Q: What does r²SCAN give for the (001) surface of ZrCo4P2 (P4_2/mnm, no. 136) (film thickness 5.2 Å) (remark: doubtful)?
A: The WF is 4.23 eV.

Task: estimate the r²SCAN result for Ag6Ga4Al2Se9S3 (P1, no. 1).
Answer: theoretical band gap 1.32 eV

Task: estimate the HSE result for Pd2ZnIn2 (P4/mbm, no. 127).
Answer: mean density of states in a window of roughly ±0.2 eV centred on EF 0.202 states/eV per atom

Task: estimate the r²SCAN result for Ir4Rh5 (I4/mmm, no. 139).
Answer: theoretical band gap 0.00 eV

Q: What does HSE give for the (001) surface of RhAl8 (I4/mmm, no. 139) (film thickness 7.9 Å)?
A: The WF is 4.45 eV.

Task: estimate the GGA-PBEsol result for the (101) surface of W2Co (I4/mcm) (9.2 Å film).
Answer: WF 4.78 eV

Task: estimate the r²SCAN result for the (100) surface of Hf2CN (P4/nmm) (6.4 Å film).
Answer: mean nearest-neighbour distance 2.144 angstrom, film thickness (nucleus to nucleus) 4.709 angstrom and shortest interatomic distance d_min 2.096 angstrom

Task: estimate the GGA-PBEsol result for Ti2NiAl3 (P6_3/mmc, no. 194).
Answer: vt (polycrystal) 4.617 km/s and θD^el 622.1 K

Q: What does HSEsol give for the (010) surface of MgCd2Se3 (Imm2, no. 44) (film thickness 6.4 Å)?
A: The theoretical band gap is 2.73 eV.

Q: What does r²SCAN give for a neutral Ge vacancy (site 8 of 8) in TaNb2MoGe8 (Pm) (24-atom cell)?
A: The average displacement of first-nearest-neighbor atoms away from the defect site is -0.027 angstrom and the maximum host-atom displacement is 0.127 angstrom.

Task: estimate the PET-MAD-S 1.6 (machine-learned potential) result for Zn incorporated on the Ga sublattice (Zn_Ga) in RuPdGaAl (F-43m, no. 216) (sublattice concentration 1/8).
Answer: substitution energy E_sub 0.13 eV

Task: estimate the DFT-LDA result for RhPdBi4 (P4/mmm, no. 123).
Answer: mean density of states in a window of roughly ±0.4 eV centred on EF 0.529 states/eV per atom

Q: What does HSE give for Ge incorporated on the O sublattice (Ge_O) (site 3 of 3) in BaNb2O6 (Pbam, no. 55) (Ge doping level: 8.33%) (remark: doubtful)?
A: The total spin moment ms of the cell is 0.333 μ_B and the maximum site-projected spin moment is 0.066 μ_B.

Q: What does PET-OMat-S (machine-learned potential) give for Hf4Fe2PdPtSb4 (I-4, no. 82)?
A: The K0 is 136 GPa.

Task: estimate the MEAM (force field) result for the (100) surface of Y3Pd2 (P4/mbm) (11.5 Å film).
Answer: γ_surf 2.50 J/m2

Task: estimate the GGA-PBEsol result for Si incorporated on the Al sublattice (Si_Al) (13-fold site) in phi-Mn3Al10 (sublattice concentration 1/20).
Answer: substitution energy E_sub 0.25 eV

Q: What does HISS give for the (110) surface of IrCo7Ni2 (C2/m, no. 12) (film thickness 9.8 Å)?
A: The net magnetic moment μ is 1.65 Bohr magnetons per atom.

Q: What does SevenNet-0 (machine-learned potential) give for the (11-20) surface of InAl2P2Sb (P3m1, no. 156) (film thickness 6.1 Å)?
A: The γ_surf is 0.47 J/m2.

Q: What does GGA-PBEsol give for Ni substituting for Nb in D022 NbAl3 (I4/mmm) (1 in 9)?
A: The mean density of states in a window of roughly ±0.4 eV centred on EF is 0.207 states/eV per atom.

Task: estimate the MACE-MPA-0 (machine-learned potential) result for Ba6CaMg (I4/mmm, no. 139).
Answer: isotropic shear modulus μ (Hill approximation) 5.56 GPa, polycrystalline Young's modulus (Hill) 14.27 GPa, elastic constant C11 19.21 GPa, elastic constant C12 3.51 GPa, elastic constant C13 9.70 GPa and elastic constant C33 14.87 GPa

Q: What does rev-vdW-DF2 give for a neutral Ga vacancy (V_Ga) (site 2 of 4) in Sr3Ga8 (P-1, no. 2) (periodic cell with 44 atoms)?
A: The mean density of states in a window of roughly ±0.4 eV centred on EF is 0.430 states/eV per atom.

Q: What does r²SCAN give for Zr3NiAuCuAl3 (P3, no. 143)?
A: The mean density of states in a window of roughly ±0.4 eV centred on EF is 0.460 states/eV per atom.

Q: What does HSE give for the (110) surface of BaCu4P2 (C2/m, no. 12) (film thickness 11.4 Å) (remark: doubtful)?
A: The WF is 4.61 eV.

Q: What does DFT-LDA give for Ta3Al2C (P4_132, no. 213) (remark: doubtful: it includes the strain energy of another functional's geometry)?
A: The ΔHf is -0.49 eV atom⁻¹.

Q: What does HSE give for In2GaAs2Sb (C2/m, no. 12)?
A: The theoretical band gap is 0.00 eV.

Q: What does vdW-DF3-opt1 give for Mg2Pd3Sb (P-3m1)?
A: The mean density of states in a window of roughly ±0.4 eV centred on EF is 0.346 states/eV per atom.

Q: What does HSEsol give for the (11-20) surface of LaNiO3 (R-3c) (10.8 Å film) (remark: doubtful: this k-mesh is coarse for a metal)?
A: The WF is 5.94 eV.

Task: estimate the HSE result for the (010) surface of Zr4Ta2C5 (C2/m) (9.7 Å film).
Answer: mean density of states in a window of roughly ±0.2 eV centred on EF 0.451 states/eV per atom

Q: What does HISS give for the (110) surface of Co2Pt2Cu (Imm2) (6.4 Å film) (remark: doubtful: it includes the strain energy of another functional's geometry)?
A: The γ_surf is 1.40 J/m2.

Q: What does GGA-PBEsol give for Ga incorporated on the Hg sublattice (Ga_Hg) (next to 2 Se and 2 Te) in MgHg3Se2Te2 (Pmm2, no. 25) (sublattice concentration 1/12)?
A: The substitution energy E_sub is -0.14 eV.

Q: What does PBE0@PBE give for In6TeS3Se2 (Cm)?
A: The theoretical band gap is 1.85 eV.

Task: estimate the SOGGA11 result for Si incorporated on the In sublattice (Si_In) (site 2 of 2) in Ti12AgIn3 (P4/mmm, no. 123) (sublattice concentration 1/6) (remark: doubtful: it includes the strain energy of another functional's geometry).
Answer: substitution energy E_sub -0.90 eV